Formula  Space group  Case  Functional  Remark  Result  lab value
SnTiZr2N4Cl4  Fmm2  free-standing 2D crystal, 1 layer thick  HSE06  -  electron affinity 4.87 eV  -
(11-20)-oriented Al4C2Si surface  R-3m  film 8.9 angstroms in thickness  PBE  -  calculated band gap 0.00 eV  -
TiMoN2O2  C2/m  -  PBEsol  doubtful  hole mass (harmonic mean over directions) 1.760 m_e  -
TiCrCN  R3m  (11-20) surface, 7.4 Å film  PBEsol  not the ground state  mean distance to the nearest neighbour 1.895 Å; distance between the film's outermost nuclei 5.965 Å; shortest distance between two atoms 1.765 Å  -
(0001)-oriented hcp thallium surface  -  film 5.6 angstroms in thickness  r²SCAN  -  work function 3.77 eV  Tl (P63/mmc): work function = 3.84 eV (contact potential difference)
CdZnTe2  Cm  (010) surface, 4.4 Å film  HSE06@PBE  -  ionization potential 5.85 eV  -
Sc2InN3  Immm  -  PBE  doubtful: it includes the strain energy of another functional's geometry  formation energy -1.12 eV per atom  -
HfZrTiSe6  P3m1  Br substituting for Se (site 5 of 6), 4.17% Br  LDA  -  density of states within about 0.4 eV of the Fermi level 0.266 states/eV per atom  -